## GaAlP2 (space group P3m1), -1.6% uniaxial strain along [0001]
r2SCAN meta-GGA results
directionally averaged hole effective mass (harmonic mean): 0.422 m_e

## hexagonal FeTe (space group P63/mmc), started as Pnma
LAK results
density of states N(E) averaged over approximately E$_{F}$ ± 0.4 eV: 0.781 states/eV per atom
spin polarisation in the vicinity of the Fermi level: -40.27 %
maximum spin magnetic moment on a single atom: 2.421 Bohr magnetons
measured: FeTe (P4/nmm): ordered moment 2 μB (for Fe, approximate, slightly off-stoichiometric)

## titanium vanadium silicide (Ti$_{3}$VSi$_{4}$) (space group Pm)
r2SCAN meta-GGA results
average of the 7 shortest interatomic distances from the V site: 2.563 Å

## Cd4Zn2SSe5 (space group P3m1), -1.5% biaxial strain in the (0001) plane
LAK results
electron effective mass m*: 0.14 m_e

## Pb$_{3}$SeTe$_{2}$ (space group P-3m1)
DFT (PBEsol) results
volume per atom: 31.7 Å3/atom

## tantalum indium oxide (TaInO$_{2}$) (space group P-6m2)
PW91 results
remark: without LO-TO splitting
ω$_{max}$(Γ): 572 cm-1

## InAl5Sb6 (space group P3m1)
DFT (PBEsol) results
remark: without LO-TO splitting
ω$_{max}$(Γ): 323 cm-1

## ScPb2NbO6 (space group Amm2)
DFT (PBE) results
directionally averaged hole effective mass (harmonic mean): 0.632 m_e